- monoclinic CrCaP2O7 (P2_1/c): r2SCAN+U largest local moment 3.09 μ_B, magnetisation μ0M 0.00 T, energy advantage of parallel spin alignment over the best alternative arrangement -4 meV per magnetic atom
- NaTiO2 (P63/mmc): r²SCAN (remark: the magnetic order is undecided) largest local moment 0.67 μ_B, magnetisation μ0M 0.00 T, magnitude of the spin polarization at the Fermi level 0.00 %, energy advantage of parallel spin alignment over the best alternative arrangement -2 meV per magnetic atom
- tetragonal cadmium chromium telluride (CdCrTe2) (I-42d): r²SCAN largest local moment 3.70 μ_B, magnetisation μ0M 0.36 T, magnitude of the spin polarization at the Fermi level 100 %, energy advantage of parallel spin alignment over the best alternative arrangement 59 meV per magnetic atom
- cubic magnesium manganese nickel germanide (MgMnNi4Ge2) (Fd-3m): r²SCAN largest local moment 3.62 μ_B, magnetisation μ0M 0.53 T, magnitude of the spin polarization at the Fermi level 34 %, energy advantage of parallel spin alignment over the best alternative arrangement 25 meV per magnetic atom
- double perovskite MoTiSr2O6 (Fm-3m): r²SCAN largest local moment 0.78 μ_B, magnetisation μ0M 0.00 T, magnitude of the spin polarization at the Fermi level 0.00 %, energy advantage of parallel spin alignment over the best alternative arrangement -89 meV per magnetic atom
- cubic lithium manganese arsenide (Li5Mn3As4) (P-43m): r²SCAN largest local moment 4.10 μ_B, magnetisation μ0M 0.00 T, magnitude of the spin polarization at the Fermi level 0.00 %, energy advantage of parallel spin alignment over the best alternative arrangement -10 meV per magnetic atom
- rhombohedral intermetallic La2RuOs3 (R-3m): r2SCAN+rVV10 (remark: the magnetic order is undecided) largest local moment 0.33 μ_B, magnetisation μ0M 0.08 T, magnitude of the spin polarization at the Fermi level 4 %, energy advantage of parallel spin alignment over the best alternative arrangement 3 meV per magnetic atom
- cubic NiCl2O8 (Pa-3): r2SCAN+U largest local moment 1.75 μ_B, magnetisation μ0M 0.00 T, energy advantage of parallel spin alignment over the best alternative arrangement -11 meV per magnetic atom
- tetragonal intermetallic Fe3Pd2 (P4/mmm): r²SCAN largest local moment 3.30 μ_B, magnetisation μ0M 1.71 T, magnitude of the spin polarization at the Fermi level 63 %, energy advantage of parallel spin alignment over the best alternative arrangement 25 meV per magnetic atom
- hexagonal barium chromium molybdenum oxide (Ba3Cr2MoO9) (P6_3/mmc): r2SCAN+U largest local moment 2.30 μ_B, magnetisation μ0M 0.00 T, energy advantage of parallel spin alignment over the best alternative arrangement -68 meV per magnetic atom
- MnGa2O4 (Fd-3m): r2SCAN+U largest local moment 4.05 μ_B, magnetisation μ0M 0.00 T, energy advantage of parallel spin alignment over the best alternative arrangement -24 meV per magnetic atom [measured: ordered moment = 3.6 μB (cubic, for Mn, 4.2 K)]
- monoclinic Fe7Ge3S13 (Cc): r²SCAN largest local moment 3.26 μ_B, magnetisation μ0M 0.09 T, energy advantage of parallel spin alignment over the best alternative arrangement -96 meV per magnetic atom
- orthorhombic cobalt aluminum silicide (CoAlSi) (Pnma): r²SCAN (remark: the magnetic order is undecided) largest local moment 0.55 μ_B, magnetisation μ0M 0.15 T, magnitude of the spin polarization at the Fermi level 35 %, energy advantage of parallel spin alignment over the best alternative arrangement 1 meV per magnetic atom
- ThMn2Fe2P12 (C2/m): r²SCAN largest local moment 1.29 μ_B, magnetisation μ0M 0.10 T, magnitude of the spin polarization at the Fermi level 99 %, energy advantage of parallel spin alignment over the best alternative arrangement 8 meV per magnetic atom
- monoclinic barium palladium fluoride (BaPdF5) (C2/c): r²SCAN largest local moment 0.45 μ_B, magnetisation μ0M 0.00 T, energy advantage of parallel spin alignment over the best alternative arrangement -68 meV per magnetic atom
- rhombohedral iron chromium oxide (FeCr3O6) (R3): r2SCAN+U largest local moment 3.89 μ_B, magnetisation μ0M 0.47 T, energy advantage of parallel spin alignment over the best alternative arrangement -88 meV per magnetic atom
- tetragonal MoO2F (I4/m): r2SCAN+U (remark: the magnetic order is undecided) largest local moment 0.43 μ_B, magnetisation μ0M 0.21 T, energy advantage of parallel spin alignment over the best alternative arrangement 0.0 meV per magnetic atom
- TiNb2 (Fd-3m): r²SCAN largest local moment 0.79 μ_B, magnetisation μ0M 0.23 T, magnitude of the spin polarization at the Fermi level 47 %, energy advantage of parallel spin alignment over the best alternative arrangement 36 meV per magnetic atom
- rhombohedral intermetallic Sc2Fe3Al (R-3m): revTPSS largest local moment 1.61 μ_B, magnetisation μ0M 0.50 T, magnitude of the spin polarization at the Fermi level 15 %, energy advantage of parallel spin alignment over the best alternative arrangement 7 meV per magnetic atom
- hexagonal titanium vanadium aluminum boride (TiVAl4B12) (P6/mmm): r²SCAN (remark: the magnetic order is undecided) largest local moment 0.76 μ_B, magnetisation μ0M 0.04 T, magnitude of the spin polarization at the Fermi level 18 %, energy advantage of parallel spin alignment over the best alternative arrangement 5 meV per magnetic atom
- Fe2Pd (Immm): r²SCAN largest local moment 3.11 μ_B, magnetisation μ0M 1.87 T, magnitude of the spin polarization at the Fermi level 62 %, energy advantage of parallel spin alignment over the best alternative arrangement 11 meV per magnetic atom
- monoclinic chromium titanium oxide (CrTiO3) (C2): r2SCAN+U largest local moment 2.42 μ_B, magnetisation μ0M 0.00 T, energy advantage of parallel spin alignment over the best alternative arrangement -33 meV per magnetic atom
- monoclinic intermetallic Ba6NiIn2 (P2_1/c): r²SCAN largest local moment 0.32 μ_B, magnetisation μ0M 0.06 T, magnitude of the spin polarization at the Fermi level 92 %, energy advantage of parallel spin alignment over the best alternative arrangement 81 meV per magnetic atom
- orthorhombic thallium iron telluride (TlFe2Te2) (Cmmm): r²SCAN largest local moment 3.04 μ_B, magnetisation μ0M 0.00 T, energy advantage of parallel spin alignment over the best alternative arrangement -92 meV per magnetic atom
- monoclinic Fe7Ca3Si6O24 (C2): r2SCAN+U largest local moment 4.05 μ_B, magnetisation μ0M 0.14 T, energy advantage of parallel spin alignment over the best alternative arrangement -4 meV per magnetic atom
- rhombohedral vanadium iron cobalt silicide (VFe4CoSi2) (R3m): r²SCAN largest local moment 2.81 μ_B, magnetisation μ0M 0.00 T, magnitude of the spin polarization at the Fermi level 0.00 %, energy advantage of parallel spin alignment over the best alternative arrangement -20.9 meV per magnetic atom
- triclinic magnesium vanadium oxide (MgVO3) (P-1): r2SCAN+U largest local moment 0.75 μ_B, magnetisation μ0M 0.00 T, energy advantage of parallel spin alignment over the best alternative arrangement -9 meV per magnetic atom
- orthorhombic manganese rhodium oxide (MnRh2O4) (Pnma): r2SCAN+U largest local moment 4.24 μ_B, magnetisation μ0M 0.00 T, energy advantage of parallel spin alignment over the best alternative arrangement -19 meV per magnetic atom
- cubic intermetallic NiCd (Fd-3m): r²SCAN largest local moment 0.64 μ_B, magnetisation μ0M 0.18 T, magnitude of the spin polarization at the Fermi level 23 %, energy advantage of parallel spin alignment over the best alternative arrangement 14 meV per magnetic atom
- orthorhombic potassium oxide (KO2) (Immm): HSE06+D3 largest local moment 0.31 μ_B, magnetisation μ0M 0.00 T, energy advantage of parallel spin alignment over the best alternative arrangement -1 meV per magnetic atom
- orthorhombic thallium vanadium oxide (Tl2VO3) (Pnma): r2SCAN+U (remark: the magnetic order is undecided) largest local moment 0.74 μ_B, magnetisation μ0M 0.10 T, energy advantage of parallel spin alignment over the best alternative arrangement 0.0 meV per magnetic atom
- Gd2Fe3Ni7 (P2/m): r²SCAN largest local moment 7.20 μ_B, magnetisation μ0M 0.23 T, magnitude of the spin polarization at the Fermi level 49 %, energy advantage of parallel spin alignment over the best alternative arrangement -41 meV per magnetic atom